Compound & Symmetry & Case & Theory & Remark & Result \\
\hline
SiC (silicon carbide) & P63mc & 4H polytype, in tension along [2-1-13], other stresses relaxed & r²SCAN & - & transverse strain (along [01-10], at 15% tensile strain) -0.4 %; transverse strain (along [01-10], at 16.5% tensile strain) -0.4 %; transverse strain (along [01-10], at 17.5% tensile strain) -0.4 %; transverse strain (along [01-10], at 18.8% tensile strain) -0.3 %; transverse strain (along [01-10], at 20% tensile strain) -0.3 % \\
monoclinic ZrO2 & P21/c & H on O's site, threefold O site, charge +1, no free-carrier scattering, 1e20 defects/cm³ & HSE06 (partly with r²SCAN force constants) + T-matrix and Boltzmann transport & the same calculation in r2SCAN missed its lab check on dopants that give free carriers; the host's anharmonic force constants fit less well than usual & mean phonon-defect scattering rate from the mass change alone (1.5 THz) 0.013 ns⁻¹; mean phonon-defect scattering rate from the mass change alone (2 THz) 0.040 ns⁻¹; mean phonon-defect scattering rate from the mass change alone (3 THz) 0.19 ns⁻¹; mean phonon-defect scattering rate from the mass change alone (4 THz) 1.2 ns⁻¹; mean phonon-defect scattering rate from the mass change alone (6 THz) 6.8 ns⁻¹; mean phonon-defect scattering rate from the mass change alone (8 THz) 23 ns⁻¹ \\
ZrBr2 adsorbed on Si-terminated ZrSi2(021) (axes c < a < b) & - & - & rev-vdW-DF2 & this method missed its lab check & formation energy (against Zr(s), HBr(g) and H2(g)) -4.64 eV \\
Pca2_1 Hf0.5Zr0.5O2 (111) slab in vacuum (5 cation layers) & - & polar axis c, Hf and Zr in alternate planes, with 1 HF taken up on each face per 45 Å² cell & r²SCAN+rVV10 & not checked against measurements; includes the effect of the field from its faces' net charge & excess energy per surface area (mean of both faces, relative to the crystal and free HF at 0 K) 0.862 J/m²; energy relative to the bulk monoclinic (P21/c) phase and free HF at 0 K 282.9 meV per cation; energy change from the bare film (per HF taken up, negative if favorable) -2.268 eV \\
H-transfer step from adsorbed CH2CHCH2 to the Ni(111) surface, CH2CHCH2* → CH2CHCH* + H* & - & - & r²SCAN+rVV10//rev-vdW-DF2 & the same calculation in rev-vdW-DF2 missed its lab check & activation barrier from the adsorbed reactant 0.59 eV \\
H2 adsorbed on a (111) rhodium surface already carrying 2.5 ethylcyclopentadienyl ligands per square nanometer & - & 1.57 nm² cell & RPBE//rev-vdW-DF2 & the same calculation in rev-vdW-DF2 missed its lab check on clean surfaces; an adsorbed state may be short-lived; it may split as it lands & adsorption energy (negative if bound) 0.11 eV \\
HBr adsorbed on α-quartz SiO2(0001) with 9.7 geminal silanols per nm² & - & coverage 0.70 per nm², intact & RPBE-D3//r²SCAN+rVV10 & the same calculation in r2SCAN+rVV10 missed its lab check & adsorption energy (negative if bound) -0.23 eV \\
dissociation of Sc(NH2)⁺ into Sc and NH2⁺ in the gas phase & - & - & ωB97M-V//ωB97X-D3(BJ) & not checked against measurements; unsure, as CCSD(T) disagrees & dissociation energy at 0 K 8.62 eV \\